Q: What does r2SCAN give for Mg6Rh in Cmcm?
A: The ΔHf is -0.20 eV per atom.

Task: estimate the r2SCAN result for RbNa2PbF8 in P2/m.
Answer: ΔHf -2.43 eV per atom

Q: What does r2SCAN+rVV10 give for PuTeO5 in Pbcm?
A: The ΔHf is -2.09 eV per atom.

Q: What does r2SCAN give for Cu3Au4 in C2/m?
A: The ΔHf is 0.03 eV per atom.

Q: What does r2SCAN+rVV10 give for RbLi2Au2Sb2 in R-3m?
A: The ΔHf is -0.56 eV per atom.

Q: What does r2SCAN+rVV10 give for K3CdO in Cm?
A: The ΔHf is -0.66 eV per atom.

Q: What does r2SCAN+rVV10 give for ZnIn2Cl8 in C2/m?
A: The ΔHf is -1.42 eV per atom.

Q: What does r2SCAN give for NbVCu2Ge4 in P4mm?
A: The ΔHf is -0.19 eV per atom.